Simulation summary

crystal; space group; system; theory; remark; surface energy γ [J m⁻²]
CdInSbS; R3m, #160; (11-20)-oriented surface, film thickness 8.8 Å; LDA; doubtful: it includes the strain energy of another functional's geometry; 0.37
Rh₄Ni; I4/mmm, #139; (101)-oriented surface, film thickness 7.9 Å; r²SCAN; -; 2.60
ScPtIn2; Cmcm; (001) surface, 3.8 Å film; r²SCAN+SOC; doubtful: it includes the strain energy of another functional's geometry; 1.32
HfV₃In₂C₂; P3m1, #156; (11-20)-oriented surface, film thickness 4.6 Å; r²SCAN+rVV10; -; 2.29
Ag₂GeS₃; Imm2, #44; (100)-oriented surface, film thickness 7.6 Å; r²SCAN; -; 0.24
Fe₃Co; P4/nmm, #129; (100)-oriented surface, film thickness 5.6 Å; GGA-PBEsol; -; 3.01
LaNb2Al4; I4/mmm; (100) surface, 3.5 Å film; SG4; doubtful: it includes the strain energy of another functional's geometry; 1.95
FeCoPtNi; R3m; (11-20) surface, 6.5 Å film; r²SCAN; -; 2.03
TaPd2; Immm; (100) surface, 7.1 Å film; GGA-PBEsol; -; 2.52
TiPd₅Cu₂; I4/mmm, #139; (100)-oriented surface, film thickness 5.9 Å; GGA-PBEsol; -; 2.03
Pb2Ti3O8; C2/m; (110) surface, 10.6 Å film; MACE-MPA-0 (machine-learned potential); -; 0.44
RhGe₄; P3₁21, #152; (10-10)-oriented surface, film thickness 8.9 Å; HISS; doubtful: it includes the strain energy of another functional's geometry; 1.13
Zr₂Ti₂CN₃; R3m, #160; (11-20)-oriented surface, film thickness 7.8 Å; PET-OMat-S (machine-learned potential); -; 2.55
BaZnBiSb; I4/mmm; (100) surface, 9.1 Å film; PET-OMAD-S (machine-learned potential); -; 0.43
SrZn₂InGa; I4mm, #107; (100)-oriented surface, film thickness 4.4 Å; BEEF-vdW; doubtful: it includes the strain energy of another functional's geometry; 0.72
Sc₄HfAl₂; R-3m, #166; (10-11)-oriented surface, film thickness 8.2 Å; HISS; doubtful: it includes the strain energy of another functional's geometry; 1.56